Calculated properties

a-La2Si2O7, one triplet O2 molecule, at the bottleneck of one simulation cell, centered 1.75 Å from the nearest atom of the unperturbed glass, shortest guest–host contact O···O 2.45 Å by transition-state theory on r2SCAN+rVV10 (remark: not checked against measurements; a learned potential made the glass; bonds of the glass change; the search can miss sites where the gas takes an electron or reacts; the barrier is only a lower bound for its path; a lower path may be missing; uncertain by an order of magnitude or more; a real film may be far more permeable) → log10 of that cell's dilute-gas permeability in mol/(m s Pa) at 25 °C -41.7, log10 of that cell's dilute-gas permeability in mol/(m s Pa) at 200 °C -31.9, log10 of that cell's dilute-gas permeability in mol/(m s Pa) at 400 °C -26.9, log10 of that cell's dilute-gas permeability in mol/(m s Pa) at 900 °C -21.7
amorphous Y2O3, one He atom, at one cell's bottleneck, in a ring of 3 Y and 3 O atoms, centred 1.92 Å from the nearest atom of the undisturbed glass, closest contact He to O 2.08 Å by transition-state theory on r2SCAN+rVV10 (remark: not checked against measurements; a learned potential made the glass; bonds of the glass change; uncertain by an order of magnitude or more; a real film may be far more permeable) → log10 of that cell's dilute-gas permeability in mol/(m s Pa) at 25 °C -37.5, log10 of that cell's dilute-gas permeability in mol/(m s Pa) at 200 °C -28.6, log10 of that cell's dilute-gas permeability in mol/(m s Pa) at 400 °C -24.0
a-Nb2O5, one N2 molecule by transition-state theory on rev-vdW-DF2 on r2SCAN+rVV10 geometries (remark: not checked against measurements; a learned potential made the glass; uncertain by an order of magnitude or more; a real film may be far more permeable; in some cells a lower path may be missing) → log10 of the permeability coefficient in mol/(m·s·Pa) at infinite dilution and 25 °C, median over 5 simulation cells -50.9, log10 of the permeability coefficient in mol/(m·s·Pa) at infinite dilution and 200 °C, median over 5 simulation cells -37.8, log10 of the permeability coefficient in mol/(m·s·Pa) at infinite dilution and 400 °C, median over 5 simulation cells -31.2
a-Ta2O5, one Ne atom by transition-state theory on rev-vdW-DF2 on r2SCAN+rVV10 geometries (remark: not checked against measurements; a learned potential made the glass; uncertain by an order of magnitude or more; a real film may be far more permeable; in some cells the top is approximate, as no saddle converged, or the barrier is only a lower bound for its path) → log10 of the permeability coefficient in mol/(m·s·Pa) at infinite dilution and 25 °C, median over 5 simulation cells -41.2, log10 of the permeability coefficient in mol/(m·s·Pa) at infinite dilution and 200 °C, median over 5 simulation cells -31.1, log10 of the permeability coefficient in mol/(m·s·Pa) at infinite dilution and 400 °C, median over 5 simulation cells -26.0
a-Sc2O3, one H2 molecule, at one cell's bottleneck, in a ring of 4 Sc and 4 O atoms, centred 1.6 Å from the nearest atom of the undisturbed glass, closest contact H to O 1.69 Å by transition-state theory on r2SCAN+rVV10 (remark: not checked against measurements; a learned potential made the glass; for the intact gas, which may also react with the glass; the top is approximate, as no saddle converged; uncertain by an order of magnitude or more; a real film may be far more permeable) → log10 of that cell's dilute-gas permeability in mol/(m s Pa) at 25 °C -41.1, log10 of that cell's dilute-gas permeability in mol/(m s Pa) at 200 °C -31.0, log10 of that cell's dilute-gas permeability in mol/(m s Pa) at 400 °C -25.9
borosilicate glass with a 4:15 molar ratio of boron to silicon (model composition Si30B8O72), one CO2 molecule by transition-state theory on rev-vdW-DF2 on r2SCAN+rVV10 geometries (remark: not checked against measurements; the glass is a bond-switching model; may hold only below about 10^4 Pa; uncertain by an order of magnitude or more; a real film may be far more permeable) → log10 of the permeability coefficient in mol/(m·s·Pa) at infinite dilution and 25 °C, median over 5 simulation cells -31.0
amorphous Zr2Al2O7, one N2 molecule, at one cell's bottleneck, in a ring of 3 Al, 2 Zr and 5 O atoms, centred 1.27 Å from the nearest atom of the undisturbed glass, closest contact N to O 2.07 Å by transition-state theory on r2SCAN+rVV10 (remark: not checked against measurements; a learned potential made the glass; bonds of the glass change; for the intact gas, which may also react with the glass; the gas is partly an ion, which semilocal DFT favours; one of the path's saddles is unconfirmed, so the barrier may be too low; a lower path may be missing; uncertain by an order of magnitude or more; a real film may be far more permeable) → log10 of that cell's dilute-gas permeability in mol/(m s Pa) at 25 °C -100.9, log10 of that cell's dilute-gas permeability in mol/(m s Pa) at 200 °C -69.5, log10 of that cell's dilute-gas permeability in mol/(m s Pa) at 400 °C -53.5
a-TiSi2O6, one Cl2 molecule, at one cell's bottleneck, in a ring of 7 Si and 7 O atoms, centred 1.69 Å from the nearest atom of the undisturbed glass, closest contact Cl to O 2.75 Å by transition-state theory on r2SCAN+rVV10 (remark: not checked against measurements; a learned potential made the glass; may hold only below about 10^3 Pa; for the intact gas, which may also react with the glass; uncertain by an order of magnitude or more; a real film may be far more permeable) → log10 of that cell's dilute-gas permeability in mol/(m s Pa) at 25 °C -45.1
a-GeO2, one NH3 molecule, at one cell's bottleneck, in a ring of 7 Ge and 7 O atoms, centred 1.79 Å from the nearest atom of the undisturbed glass, closest contact H to O 1.69 Å by transition-state theory on r2SCAN+rVV10 (remark: not checked against measurements; a learned potential made the glass; a lower path may be missing; uncertain by an order of magnitude or more; a real film may be far more permeable) → log10 of that cell's dilute-gas permeability in mol/(m s Pa) at 200 °C -19.2, log10 of that cell's dilute-gas permeability in mol/(m s Pa) at 400 °C -18.3
a-Y2Si2O7, one He atom by transition-state theory on rev-vdW-DF2 on r2SCAN+rVV10 geometries (remark: not checked against measurements; a learned potential made the glass; uncertain by an order of magnitude or more; a real film may be far more permeable) → log10 of the permeability coefficient in mol/(m·s·Pa) at infinite dilution and 25 °C, median over 5 simulation cells -36.6, log10 of the permeability coefficient in mol/(m·s·Pa) at infinite dilution and 200 °C, median over 5 simulation cells -28.1, log10 of the permeability coefficient in mol/(m·s·Pa) at infinite dilution and 400 °C, median over 5 simulation cells -23.8, log10 of the permeability coefficient in mol/(m·s·Pa) at infinite dilution and 900 °C, median over 5 simulation cells -19.3
a-GeSe2, one N2 molecule, diffusion bottleneck in a single cell, its center 2.4 Å from the closest atom of the guest-free glass, closest contact d(N–Se) = 2.90 Å by transition-state theory on r2SCAN+rVV10 (remark: not checked against measurements; a learned potential made the glass; the top is approximate, as no saddle converged; uncertain by an order of magnitude or more; a real film may be far more permeable) → log10 of that cell's dilute-gas permeability in mol/(m s Pa) at 25 °C -30.6, log10 of that cell's dilute-gas permeability in mol/(m s Pa) at 200 °C -24.8, log10 of that cell's dilute-gas permeability in mol/(m s Pa) at 400 °C -21.8
a-GeS2, one H2O molecule by transition-state theory on r2SCAN+rVV10 (remark: not checked against measurements; a learned potential made the glass; uncertain by an order of magnitude or more; a real film may be far more permeable; in some cells a lower path may be missing, or what the saddle joins is unconfirmed, or the barrier is only a lower bound for its path, or one of the path's saddles is unconfirmed, so the barrier may be too low, or the top is approximate, as no saddle converged) → log10 of the permeability coefficient in mol/(m·s·Pa) at infinite dilution and 200 °C, median over 5 simulation cells -15.0, log10 of the permeability coefficient in mol/(m·s·Pa) at infinite dilution and 400 °C, median over 5 simulation cells -15.0
amorphous Ga2O3, one N2 molecule by transition-state theory on r2SCAN on r2SCAN+rVV10 geometries (remark: not checked against measurements; a learned potential made the glass; for the intact gas, which may also react with the glass; uncertain by an order of magnitude or more; a real film may be far more permeable; in some cells one of the path's saddles is unconfirmed, so the barrier may be too low, or a lower path may be missing, or the barrier is only a lower bound for its path) → log10 of the permeability coefficient in mol/(m·s·Pa) at infinite dilution and 25 °C, median over 5 simulation cells -91.8, log10 of the permeability coefficient in mol/(m·s·Pa) at infinite dilution and 200 °C, median over 5 simulation cells -63.6, log10 of the permeability coefficient in mol/(m·s·Pa) at infinite dilution and 400 °C, median over 5 simulation cells -49.3
a-As2Se3, one NH3 molecule, diffusion bottleneck in a single cell, its center 2.27 Å from the closest atom of the guest-free glass, closest contact d(H–Se) = 2.64 Å by transition-state theory on r2SCAN+rVV10 (remark: not checked against measurements; a learned potential made the glass; a lower path may be missing; uncertain by an order of magnitude or more; a real film may be far more permeable) → log10 of that cell's dilute-gas permeability in mol/(m s Pa) at 200 °C -19.6, log10 of that cell's dilute-gas permeability in mol/(m s Pa) at 400 °C -18.1